Computed values

ionizing electron collision that splits a free ZrS molecule to give S + Zr⁺ + 2e by CCSD(T)//ωB97X-D3(BJ) (remark: not checked against measurements; a large triples correction; a ground state's spin is unsure; an atom's spin-orbit lowering may be too small) -> thermochemical reaction threshold ΔE(0 K) 12.18 eV
gas-phase ion-pair formation e⁻ + AlMe(hfac) → AlMe⁺ + hfac⁻ + e⁻, hfac: hexafluoroacetylacetonato by ωB97M-V//ωB97X-D3(BJ) (remark: not checked against measurements) -> thermochemical reaction threshold ΔE(0 K) 8.95 eV
gas-phase dissociative electron attachment e⁻ + SiF2(OEt) → SiF(OEt)⁻ + F by ωB97M-V//ωB97X-D3(BJ) (remark: not checked against measurements) -> thermochemical reaction threshold ΔE(0 K) 4.41 eV
H-loss channel forming Rh(CO)3⁻ in DEA to gaseous RhH(CO)3 by r²SCAN-D4//ωB97X-D3(BJ) (remark: not checked against measurements) -> thermochemical reaction threshold ΔE(0 K) 0.44 eV
dissociative (e,2e) reaction of gas-phase GeS2 leading to neutral GeS and the S⁺ ion by B2GP-PLYP-D3(BJ)//ωB97X-D3(BJ) (remark: not checked against measurements) -> thermochemical reaction threshold ΔE(0 K) 12.94 eV
gas-phase dissociative electron attachment e⁻ + VO(OMe)3 → VO(OMe)2 + OCH3⁻ by ωB97M-V//ωB97X-D3(BJ) (remark: not checked against measurements) -> thermochemical reaction threshold ΔE(0 K) 1.94 eV
the gas-phase ion-pair formation e⁻ + WO2H(OiPr) → W(O)H(OiPr)⁺ + O⁻ + e⁻ by ωB97M-V//ωB97X-D3(BJ) (remark: not checked against measurements) -> thermochemical reaction threshold ΔE(0 K) 13.44 eV
gas-phase dissociative electron attachment e⁻ + Hf(SiH3)(OMe)3 → Hf(SiH3)(OMe)2⁻ + OCH3 by PBE0-D3(BJ)//ωB97X-D3(BJ) (remark: not checked against measurements) -> thermochemical reaction threshold ΔE(0 K) 4.74 eV
the gas-phase ion-pair formation e⁻ + ZrCp2Cl2 → ZrCp2Cl⁺ + Cl⁻ + e⁻ by B2GP-PLYP-D3(BJ)//ωB97X-D3(BJ) (remark: not checked against measurements) -> thermochemical reaction threshold ΔE(0 K) 6.99 eV
the gas-phase ion-pair formation e⁻ + Si(NsBu2) → Si⁻ + NsBu2⁺ (rearranged) + e⁻ by B2GP-PLYP-D3(BJ)//ωB97X-D3(BJ) (remark: not checked against measurements) -> thermochemical reaction threshold ΔE(0 K) 7.04 eV
the gas-phase dissociative electron attachment e⁻ + BCl2(OH2) → BCl(OH2)⁻ + Cl by PBE0-D3(BJ)//ωB97X-D3(BJ) (remark: not checked against measurements) -> thermochemical reaction threshold ΔE(0 K) 3.43 eV
electron-impact fragmentation of Pt(PF3)4 gas into the positive ion Pt(PF3)3⁺ and the negative ion PF3⁻ by ωB97M-V//ωB97X-D3(BJ) (remark: not checked against measurements) -> thermochemical reaction threshold ΔE(0 K) 10.02 eV